Compound & Space group & System & Theory & Remark & Result \\
\hline
BaSr2CaSe4 & P2/m & neutral Se vacancy (next to 2 Ba, 1 Ca and 3 Sr), 32-atom cell & r²SCAN & - & calculated energy separation between the highest filled and lowest empty states 0.304 eV \\
thortveitite-type In$_{2}$Ge$_{2}$O$_{7}$ & - & Cu substituting for Ge, 1 in 6 & GGA-PBEsol & - & calculated energy separation between the highest filled and lowest empty states 0.075 eV \\
orthorhombic Ba$_{2}$HgSbBi & Cmc2$_{1}$, no. 36 & Se substituting for Sb, 1 in 6 & r²SCAN+rVV10 & - & calculated energy separation between the highest filled and lowest empty states 0.000 eV \\
monoclinic WSi$_{2}$O$_{6}$ & C2/c, no. 15 & Nb substituting for W, 1 in 4 & HSE & doubtful: a missing or small moment may come from starting with too little spin, or none & calculated energy separation between the highest filled and lowest empty states 0.000 eV \\
wolframite-type NiMoO4 & P2/c & - & LDA & not the ground state & calculated energy separation between the highest filled and lowest empty states 0.074 eV \\
orthorhombic Sc$_{2}$CrSbO$_{8}$ & Cmmm, no. 65 & neutral Sb antisite on the Sc site, 24-atom cell & LDA & - & calculated energy separation between the highest filled and lowest empty states 0.000 eV \\
BaLaNO & Pmc21 & neutral N vacancy, 32-atom cell & r²SCAN0 & - & calculated energy separation between the highest filled and lowest empty states 1.082 eV; total magnetic moment per cell 1 μB; largest local spin magnetic moment μ$_{spin}$ 0.024 μB \\
AgInTe2 & I-42d & - & vdW-DF-cx & - & calculated energy separation between the highest filled and lowest empty states 0.160 eV \\